Calculated properties

CaAg2GeS4 [I222, no. 23] | EV93 | median photon energy hν for optical transitions 5.777 eV
Cu3Si [C2/m], neutral Cu vacancy (site 2 of 3), 32-atom cell | HSE03 | electronic density of states near the Fermi level (within about 0.4 eV) 0.260 states/eV per atom
PbSnS2 [Pmmn], (100) surface, 8.2 Å film | DFT-HSE06 | CBM depth below vacuum 3.22 eV
Ti4Pt4GeSi3 [I-42m, no. 121], neutral Ti on the Pt site (Ti_Pt), 24-atom host supercell, chemical potentials taken from the elemental phases | DFT-PBEsol (remark: doubtful: it includes the strain energy of another functional's geometry) | energy of formation 4.89 eV
(010)-oriented RuSbAs surface [P2_1/c, no. 14], 6.4 Å thick film | DFT-PBEsol | CBM depth below vacuum 4.68 eV
(110)-oriented V3Fe2 surface [P4/mmm, no. 123], 6.1 Å thick film | DFT-r2SCAN (remark: doubtful) | computed band-gap energy 0.00 eV
TiNbAl6 [P4/mmm, no. 123] | vdW-DF | electronic density of states near the Fermi level (within about 0.4 eV) 0.570 states/eV per atom
SnZnS2 [P6_3mc, no. 186], 2D sheet, layer count 3 | rVV10 (remark: doubtful) | work function φ 3.45 eV
WNi3Zn2 [P4/mmm, no. 123] | MS-PBEl (remark: doubtful: it includes the strain energy of another functional's geometry) | enthalpy of formation -0.15 eV atom⁻¹
MgRuNiGa [F-43m] | DFT-PBEsol | enthalpy of formation -0.24 eV atom⁻¹
monoclinic gallium(III) sulfide [Cc, no. 9], Sb on the Ga site (Sb_Ga) (site 1 of 2), 1-in-24 replacement | GAM (remark: doubtful: it includes the strain energy of another functional's geometry) | substitution energy E_sub 2.00 eV
Pt4S4SeTe3 [Cm, no. 8], Br on the S site (Br_S) (site 1 of 3), 1-in-12 replacement | DFT-PBEsol | computed ε(lowest unoccupied) − ε(highest occupied) 0.000 eV
Se36S17I [C2] | DFT (LDA) (remark: doubtful: the moment doesn't fit the electron count, so bands are partly filled on this k-mesh) | largest on-site spin moment 0.138 μ_B
Sc4NS [C2/m, no. 12], P on the S site (P_S), 1-in-6 replacement | MACE-MPA-0 (machine-learned potential) | substitution energy E_sub 0.87 eV
VCu2, (101) thin film, film thickness ~10 Å, {331}-oriented with respect to the parent cubic axes, Ni in place of the outermost Cu | DFT-r2SCAN | work function φ 4.48 eV
germanium ditelluride [P-3m1, no. 164] | DFT (LDA) | electronic density of states near the Fermi level (within about 0.4 eV) 0.559 states/eV per atom